{"formula": "La3Pt2Si4", "sg": "C2/m", "case": "neutral La-on-Pt antisite, 27-atom cell", "xc": "HISS", "near-Fermi-level density of states (DOS, window half-width ≈ 0.4 eV) [states/eV per atom]": 0.401}